Computed values

With RPBE on r²SCAN+rVV10 geometries, we obtain for the short-circuited Au/PbTiO3/Au heterostructure (tetragonal P4mm film, all layers (001)-oriented) (TiO2-terminated bottom, PbO-terminated top, 16 cation monolayers, fcc Au electrodes strained to match the film, abrupt single-domain supercell, polarization pointing toward the top electrode) (remark: the same calculation in HSE06 missed its lab check; the electrode is strained by up to 5.7%; a band edge may be pinned at the Fermi level) an electron barrier (interface that the polarization points away from) of 1.04 eV, an electron barrier (interface that the polarization points toward) of 0.27 eV, a hole barrier (interface that the polarization points away from) of 0.70 eV and a hole barrier (interface that the polarization points toward) of 1.46 eV.

With LAK on r²SCAN geometries, we obtain for a Ga atom (bonded to 5 O at 1.85 to 2.23 Å) in amorphous In-Ga oxide (In:Ga = 1:5) (defect-free, quenched sample 5) (remark: such values missed their lab check; a learned potential made the glass) a quadrupole coupling C_Q of ⁷¹Ga of 8.9 MHz.

Calculations on diffusion of the interstitial O in bulk MnP-type NiSi with PBEsol (remark: not checked against measurements; some host atoms leave their sites in the lowest form) yield a migration barrier of 0.55 eV.

With RPBE//r²SCAN+rVV10, we obtain for the reaction Sn* + 4 F* + CH3SH(g) → Sn vacancy + SnF3(SCH3)(g) + HF(g) at a top Sn atom (originally bonded to 6 F) on (001)-oriented SnF4 surface (1.65 nm² supercell) (remark: r2SCAN+rVV10 missed its lab check on which materials etch) an overall reaction energy per atom removed of 1.15 eV.

With r2SCAN, we obtain for Ir on Ba's site in rhombohedral BaTiO3 (space group R3m) (remark: this charge state isn't settled) a distance from the Ir atom to its nearest neighbour, O (charge +7) of 1.86 Å and a displacement of the Ir atom from the lattice site (charge +7) of 0.81 Å.

Calculations on the etch step (*Si)(*SiH)2Si• + HF(g) → (*Si)(*SiH)2SiF + H(g) (the dangling bond taking F from HF) on Si(110), with one H on each top Si atom (1.25 nm² cell) with r²SCAN+rVV10 yield a zero-point correction to the reaction energy (from the separated reactants to the separated products) of -0.18 eV.

With r²SCAN+rVV10, we obtain for the reaction O-ZnCl* + H2O → O-Zn(OH)* + HCl (co-reactant's ligand exchange; following O-H* + ZnCl2 → O-ZnCl* + HCl; the grafted Zn is bonded to one O and one OH of the surface) on hydroxylated wurtzite ZnO(0001) bearing 5.6 bridging OH groups per nm² (cell area 1.08 nm²) (remark: the polar slab has an unscreened field; the reference surface relaxed to a lower form; the surface rearranged as it relaxed) a highest occupied level of the slab (before the step, relative to vacuum) of -5.41 eV and a lowest unoccupied level of the slab (before the step, relative to vacuum) of -4.28 eV.

Calculations on Ta(CH3)3Cl2(a) → Ta(CH3)2Cl2(a) + CH3(a) on Si-terminated TaSi2(10-12) with 3.9 adsorbed N(CH3)2 per nm² (supercell area of 1.53 nm²) with rev-vdW-DF2 (remark: the layer rearranges into a higher form than its reference, and a lower one may exist; getting through the layer probably has a higher barrier) yield a Ta-C distance in the transition state (breaking bond) of 3.78 Å, a magnitude of the transition state's imaginary frequency (rigid slab) of 239 cm-1, a net Bader charge on the adsorbate in the transition state of -1.24 e and a zero-point correction to the forward barrier of 0.07 eV.

With ωB97M-V//r²SCAN+rVV10, we obtain for the reaction Al(CF3COO)* + F* + CF3COOH(g) → Al(CF3COO)2* + HF(g) at a top Al atom (originally bonded to 3 F and 3 O) on fluorinated α-Al2O3(0001), with 10.2 F per nm² (in a rebuilt form of the surface, 1.37 nm² cell) (remark: not checked against measurements; the surface has many rebuilt forms, and lower ones may exist) a reaction energy of the ligand's uptake of -0.32 eV.

Calculations on Cd on Si's site in β-Si3N4 (space group P63/m) (charge 0, spin 1, about Cs symmetry, nucleus: Si with 4 N at 1.72 to 1.73 Å, 1.73 Å from the atom with the most spin) with HSE06 yield a net spin on the atom (in its Voronoi cell) of 0.000 electrons, a net s spin on the atom (in its PAW sphere) of -0.003 electrons, a net p spin on the atom (in its PAW sphere) of -0.008 electrons and a net d spin on the atom (in its PAW sphere) of 0.006 electrons.

With HSE06 ΔSCF on r²SCAN+rVV10 geometries, we obtain for a surface O atom (bonded to H and In, and to Ga of the adsorbate; 0.8 Å above the adsorbate-free surface's top heavy atom) beside the adsorbed product of the step O-GaEt2* + H2O → O-GaEt(OH)* + C2H6 (earlier: GaEt3 binds at O-H and loses Et as C2H6) on bixbyite (Ia-3) In2O3 with a hydroxylated (111) face carrying bridging OH at an areal density of 3.4 nm⁻² (surface coverage 0.56 nm⁻²) (remark: its lab check passed, but had no case like this; the product may have lower forms) a core-level O 1s binding energy (from the vacuum level of the adsorbate-free surface, calibrated to one measured line) of 536.01 eV and a core-level O 1s binding-energy shift (relative to the substrate's own line) of 2.19 eV.

With HSE06, we obtain for La replacing Zn in MgZnO2 (space group No. 26) (alloy with an ordered atomic arrangement) (remark: a further charge may be stable; this method missed its lab check) a highest stable charge of 1 e and a lowest stable charge of 0.00 e.